Simulation summary

Q: What does r2SCAN+rVV10 give for wurtzite AlN with 33.3% In on the cation sublattice ((0001) epitaxial film, +2% biaxial strain, alloy modeled by one Al32In16N48 SQS)?
A: The density is 4.779 g/cm³, the effective polar phonon frequency (perpendicular to c) is 557 cm-1 and the effective polar phonon frequency (along c) is 523 cm-1.

Q: What does r2SCAN+rVV10 give for wurtzite GaN co-doped with Ca (16.7% of cation sites) and Si (16.7% of cation sites) (zero external stress, random alloy modelled by one Ga32Ca8Si8N48 SQS)?
A: The density is 5.064 g/cm³, the effective polar phonon frequency (perpendicular to c) is 512 cm-1 and the effective polar phonon frequency (along c) is 479 cm-1.

Q: What does rev-vdW-DF2 give for solid Ga2(C7H17N2)2H4 (C7H17N2 has SMILES CN(C)CC(C)(C)C[NH-]) (molecular crystal, SG P21/c, 2 f.u./primitive cell)?
A: The density is 1.358 g/cm³ and the lattice constant along the unique axis is 6.177 Å.

Q: What does r2SCAN+rVV10 give for tetragonal (P42/nmc) HfO2 (clamped to the polar phase's (101) plane at +2% biaxial strain, in its own lowest orientation) (remark: the tetragonal cell is distorted, and is tetragonal only on average)?
A: The density is 10.473 g/cm³ and the effective polar phonon frequency is 226 cm-1.

Q: What does r2SCAN+rVV10 give for wurtzite GaN with Lu on 33.3% of the cation sites (stress-free, one quasi-random Ga32Lu16N48 cell)?
A: The density is 7.680 g/cm³, the effective polar phonon frequency (perpendicular to c) is 511 cm-1 and the effective polar phonon frequency (along c) is 441 cm-1.

Q: What does r2SCAN+rVV10 give for tetragonal (P42/nmc) HfO2 co-doped with 9.38 at.% Sc and 9.38 at.% P (cation basis) (zero external stress, random alloy modelled by one Hf26Sc3P3O64 SQS) (remark: the tetragonal cell is distorted, and is tetragonal only on average)?
A: The density is 9.290 g/cm³.

Task: estimate the r2SCAN+rVV10 result for monoclinic (P21/c) ZrO2 with S on 3.12% of the anion sites (Zr32O62S2 periodic cell, no epitaxial constraint, relaxed lattice).
Answer: density 5.853 g/cm³ and effective polar phonon frequency 335 cm-1

Task: estimate the rev-vdW-DF2 result for solid Ga(iPr-guan)(NMe2)2 (molecular crystal, space group P21/c, 4 formula units per primitive cell).
Answer: density 1.241 g/cm³ and lattice constant along the unique axis 13.708 Å